Simulation summary

| formula | system | method | remark | position of the +1/-1 charge transition level relative to the valence-band maximum of 4H-SiC [eV] |
|---|---|---|---|---|
| O vacancy with added H near the interface of SiO2 on 4H-SiC(11-20) | 0.6 Å into the amorphous SiO2 from interface 1 | r²SCAN | one site in one model; the passivant doesn't stay bonded at the defect; the same calculation in HSE06 missed its lab check | 1.20 |